DD-PBE0 on HSE06 geometries gives a nearest-neighbor Si_As–Ga_As pair in AsGa (charge +1, spin 1, about Cs symmetry, nucleus: As with 4 Ga at 2.42 to 2.47 Å, 4.03 Å from the atom with the most spin, mean of 2 alike) (remark: the ground state is unsure; the sign means little, as η is near 1) a ⁷⁵As nuclear quadrupole coupling constant of -26.2 MHz.